crystal; space group; case; functional; remark; energy of formation [eV per atom]; expt.
monoclinic tantalum chromium carbide (Ta2CrC3); C2/m; -; SevenNet-l3i5 (machine-learned potential); -; -0.33; -
Ga2O3; P-3m1; -; AM05; doubtful: it includes the strain energy of another functional's geometry; -1.69; Ga2O3 (β, C2/m): formation enthalpy = -260.3 kcal/mol, or -2.258 eV/atom (298 K)
orthorhombic indium gallium arsenide (InGa2As3); C222; -; DFT (PBEsol); -; -0.26; -
Pt4SiGe; P-6m2; -; MACE-MPA-0 (machine-learned potential); -; -0.35; -
A15 Nb3Si; Pm-3n; -; PET-OMAD-S (machine-learned potential); -; -0.41; -
Pd2GeSi; P21/m; -; PET-OMat-S (machine-learned potential); -; -0.49; -
trigonal hafnium niobium oxide (Hf2NbO6); P-3m1; -; MACE-MPA-0 (machine-learned potential); -; -3.27; -
SiGa; I-4m2; -; DFT-LDA; doubtful: it includes the strain energy of another functional's geometry; 0.22; -
rhombohedral Ti-Nb compound TiNb; R-3m; -; PET-OMat-S (machine-learned potential); -; 0.16; -
titanium vanadium oxide (TiVO4); -; atomically thin sheet; DFT (PBE); doubtful: it includes the strain energy of another functional's geometry; -2.54; -
trigonal yttrium lutetium oxide (YLuO3); P3m1; -; revPBE; -; -3.49; -
trigonal InGa2As2Sb; P3m1; -; r2SCAN meta-GGA; -; -0.27; -
Lu2GaAlO6; R3; -; MACE-MPA-0 (machine-learned potential); -; -3.10; -
Cd2SeTe; P3m1; -; DFT (PBE); doubtful: it includes the strain energy of another functional's geometry; -0.52; -
trigonal CuAgInGaO4; P3m1; -; DFT (PBEsol); doubtful: it includes the strain energy of another functional's geometry; -1.20; -
monoclinic niobium cobalt aluminum sulfide (Nb2CoAlS2); Pm; -; DFT (PBE); -; -0.65; -